Computed values

| Formula | Case | Functional | Remark | O K-edge XANES onset energy at σ = 0.25 Mb [eV] | Normalized first moment of the O K-edge XAS spectrum over 528–548 eV [eV] | Energy of the absorption maximum in the single-peaked O K-edge spectrum [eV] |
|---|---|---|---|---|---|---|
| low-density a-InGaZnO$_4$ (ρ = 4.75 g/cm³) | mean spectrum of 8 random O atoms, defect-free, melt-quenched sample 2, broadened by 1 eV, energy scale aligned to the experimental peak of ZnO | r²SCAN with a full core hole | such values missed their lab check; a learned potential made the glass | 531.90 | 538.44 | 534.9 |